{"formula": "Mg3Sc3Pd2Au", "sg": "P-62m", "case": "(10-10) surface, 18.7 Å film", "xc": "HSE12", "electron work function [eV]": 3.37}
{"formula": "Co-Pd-Ni compound Co2Pd3Ni2", "sg": "R3m, #160", "case": "(11-20)-oriented surface, 5.2 Å thick film", "xc": "r2SCAN", "electron work function [eV]": 4.50}
{"formula": "V-Mo-Cr compound V4Mo4Cr", "sg": "I4/mmm, #139", "case": "(110)-oriented surface, 12.8 Å thick film", "xc": "PBEsol", "electron work function [eV]": 4.70}
{"formula": "Ru-Co-Pt-Al compound RuCo2PtAl4", "case": "(11-20)-oriented slab, parent-cubic {110} orientation, with a thickness of about 8 Å", "xc": "HSE06", "electron work function [eV]": 4.81}
{"formula": "hafnium platinum silicide (HfPtSi2)", "sg": "Pmn21, #31", "case": "(010)-oriented surface, 5.7 Å thick film", "xc": "PBEsol", "electron work function [eV]": 4.58}
{"formula": "Ta-W-Mo compound Ta2W4Mo", "sg": "Cm, #8", "case": "(010)-oriented surface, 11.2 Å thick film", "xc": "r2SCAN", "electron work function [eV]": 4.75}
{"formula": "Rh-Pt compound Rh3Pt7", "sg": "C2/m, #12", "case": "(100)-oriented surface, 6.9 Å thick film", "xc": "SOGGA", "electron work function [eV]": 4.77}
{"formula": "W-Fe-Pt compound WFePt2", "sg": "I4/mmm, #139", "case": "(100)-oriented surface, 7.5 Å thick film", "xc": "MS-B86bl", "electron work function [eV]": 4.97}